Simulation summary

According to PBE0@PBE, a nanosheet of MoWS₂Se₂ [Cm, No. 8] (1-layer slab) has an EA of 3.27 eV. According to DFT (PBE), the (101̄0) surface plane of CrTiP [P6̄2m, No. 189] (22.2 Å thick film) (remark: doubtful) has a density of states within about 0.2 eV of the Fermi energy of 0.669 states/eV per atom.